ωB97M-V/SMD//B3LYP-D4 gives the aqueous cleavage of the Si-C bond of Si(OH)2F-CH2SiH3 (a cluster model of SiC or SiCO) by F⁻ with NH4⁺ (with 3 extra water molecules treated explicitly, 1 mol L⁻¹ preassembled etchant, via an associative pathway) (remark: this method missed its lab check) an electronic energy of the reactant complex relative to the isolated reactants of -53.8 kJ mol⁻¹, an electronic energy of the Si–F bond-forming first transition state with respect to the separated reactants of -41.2 kJ mol⁻¹, an electronic energy of the adduct intermediate relative to the separated reactants of -62.1 kJ mol⁻¹, an electronic energy of TS2 (Si-C bond cleavage and H transfer) relative to the separated reactants of 86.3 kJ mol⁻¹ and a product complex (PC) electronic energy relative to infinitely separated reactants of -147.1 kJ mol⁻¹.
r²SCAN+rVV10 gives a surface F atom (bonded to Al; 0.2 Å below the adsorbate-free surface's top heavy atom; one of 3 alike) beside intact adsorbed H2O on AlN(0001) with 3/4 ML of F (1 ML = one per top-layer Al atom) (areal coverage of 1.00 per square nanometer) (remark: the slab has an unscreened polarization field; a bond of the surface opens) a fluorine–aluminum bond length of 1.68 Å.
PW6B95-D3(BJ)//ωB97X-D3(BJ) predicts that the gas-phase silylation Rh(Me-amd)(CO)2 + SiH4 → Rh(SiH3)(CO)2 + HMe-amd (HMe-amd: N,N'-dimethylacetamidine, Me-amd: N,N'-dimethylacetamidinate) (remark: not checked against measurements) has a heat of reaction ΔH at 298 K of 66.6 kJ mol⁻¹.
r²SCAN ΔSCF on r²SCAN+rVV10 geometries predicts that a surface Ti atom (bonded to 5 O, and to Cl of the adsorbate; 1.6 Å below the adsorbate-free surface's top heavy atom; one of 3 alike) beside intact adsorbed ZrCl4 on hydroxylated anatase TiO2(001), with 4.7 terminal OH per nm² (coverage 0.78 per nm²) (remark: its lab check passed, but had no case like this; the real surface's full reconstruction is left out; less sure, as electrons probably drifted into a level that the hole pulls down; less sure for a transition metal in a compound) has a Ti 2p3/2 binding energy shift relative to the substrate peak of -0.15 eV and a relaxation contribution to the Ti 2p3/2 chemical shift with respect to the substrate peak of -0.01 eV.
hybrid DFT (HSE06) gives F on the O site paired with Ge on the Y site in cubic Y2O3 (space group Ia-3, No. 206) (charge -1, spin 1/2, on the Y site with 6 O at a mean 2.28 Å, about C1 symmetry, nucleus: F with 3 Y at 2.20 to 2.38 Å, part of the defect, 2.93 Å from the atom with the most spin) (remark: in a test radical the isotropic part was over 25% off the all-electron value) an isotropic ¹⁹F hyperfine coupling constant of -28.2 MHz and a ¹⁹F dipolar hyperfine coupling T (A∥ = A_iso + 2T) of -4.00 MHz.
DFT (r2SCAN) predicts that Li dissolved in trigonal Nb2N (space group P-31m, No. 162) (rich limits from the elemental reference phases or the onset of spontaneous vacancy formation, neglecting secondary compound phases) (remark: not checked against measurements) has an equilibrium activation energy for diffusion by the interstitial mechanism, relative to its most stable site (Nb-rich limit) of 3.88 eV and an equilibrium activation energy for diffusion by the interstitial mechanism, relative to its most stable site (N-rich limit) of 5.46 eV.
r²SCAN+rVV10//rev-vdW-DF2 predicts that the reaction Ru(acac)2(CO)2* → Ru(acac)2(CO)* + CO* on Ru(0001) precovered with 5.7 CO per nm² (1.59 nm² cell, acac: acetylacetonate) (remark: the same calculation in rev-vdW-DF2 missed its lab check on clean surfaces' barriers) has an activation barrier relative to the adsorbed reactant of 0.26 eV.
PBEsol on HSE06 geometries predicts that Zr on the Mg site in MgO (charge +1, spin 1/2, about D4h symmetry, nucleus: O with 5 Mg at 2.06 to 2.14 Å and 1 Zr at 2.18 Å, 2.18 Å from the atom with the most spin, mean of 4 alike) has a ¹⁷O isotropic hyperfine coupling constant of 1.44 MHz, a ¹⁷O anisotropic hfi parameter (A∥ − a)/2 of -7.02 MHz, a ¹⁷O quadrupolar coupling constant C_Q of -0.90 MHz and a site spin magnetisation (Voronoi-cell integration) of 0.064 electrons.